Simulation summary

Crystal & Case & Method & Remark & Result \\
\hline
O-vacancy complex with 2 N in place of 2 neighboring O, near the interface between amorphous Al$_{2}$O$_{3}$ and the amorphous InGaZnO$_{4}$ beneath it & 0.2 angstroms inside the InGaZnO$_{4}$ (amorphous) from interface 1 & DFT (r2SCAN) & one site in one model; one charge is only metastable; the same calculation in HSE06 missed its lab check & thermodynamic transition level ε(0/-1) relative to the valence band maximum of amorphous InGaZnO$_{4}$ 2.87 eV; thermodynamic transition level ε(0/-2) relative to the valence band maximum of amorphous InGaZnO$_{4}$ 2.48 eV; thermodynamic transition level ε(-1/-2) relative to the valence band maximum of amorphous InGaZnO$_{4}$ 2.10 eV \\
single oxygen vacancy with 2 extra H near the amorphous SiO$_{2}$/amorphous InGaZnO$_{4}$ heterointerface (model 2) & 5.7 angstroms inside the SiO$_{2}$ (amorphous) from interface 2 & hybrid DFT (HSE06) & one site in one model; a metastable level; this method missed its lab check & thermodynamic transition level ε(+2/0) relative to the valence band maximum of amorphous InGaZnO$_{4}$ 1.49 eV \\